According to PBEsol, RuIr3 [Pm-3m] has a theoretical electronic band gap of 0.00 eV.

According to N12, Ta7Li6 [R-3m] (on the lattice of Ta7Cu6) has a theoretical electronic band gap of 0.00 eV.

According to vdW-DF-C09, RbKSc2P2O [I4mm] has a theoretical electronic band gap of 0.00 eV.

At the LDA level, Ti3Sn [Pm-3m] (+2.4% biaxial strain in the (110) plane, other dimensions held) shows a density of states within about 0.2 eV of the Fermi energy of 1.499 states/eV per atom, a ⟨v_F⟩ of 1.839 10⁵ m/s, a strain energy of 17.85 meV atom⁻¹ and an avg. in-plane stress (+ = tension) of 6.589 GPa.

At the HSE06 level, AlSiSb [P3m1] shows a theoretical minimum direct energy gap of 0.601 eV.

At the HSE06 level, Ir3Fe3Cu2 [Cmmm] shows a magnetic moment of 1.57 μ_B/atom.

At the r2SCAN level, Sc4AsSe4 [C2/m] shows a bulk modulus of 64 GPa.

According to HSE06, La2YAlO6 [I4/m] (on the lattice of La2ScAlO6) has a theoretical minimum direct energy gap of 4.861 eV.

At the WC level, WRh3 [I4/mmm] shows a density of states within about 0.2 eV of the Fermi energy of 0.704 states/eV per atom.

At the r2SCAN level, Ca2PbBiO6 [R3] (-1.5% biaxial strain in the (10-10) plane, other dimensions held) shows an avg. NN distance r_NN of 2.184 angstrom, a shortest Pb nearest-neighbour distance of 2.148 angstrom and a longest center-to-vertex distance in the Pb coordination polyhedron of 2.257 angstrom.

According to rev-vdW-DF2, Bi2Sb2STe5 [R3m] (+2% uniaxial strain along [11-20], other dimensions held) has a strain energy of 2.826 meV atom⁻¹ and a uniaxial stress σ (positive in tension) of 1.402 GPa.

At the LDA level, Co5Ni2Si2Ge2 [P3m1] shows a magnetic moment of 0.00 μ_B/atom.

At the PBEsol level, AuAg [P2_1/m] shows a bulk modulus of 145 GPa.

According to GW (G0W0@HSE06), La2Sb2O4I3Br [I4mm] has a theoretical minimum direct energy gap of 3.122 eV.

At the PBEsol level, Ti2SiMoC4 [P3m1] shows a cell volume per atom of 12.1 A^3/atom.

At the PET-OMAD-S+D3(BJ) (machine-learned potential) level, Sc2S2Se [R3m] shows an enthalpy of formation of -1.92 eV/atom.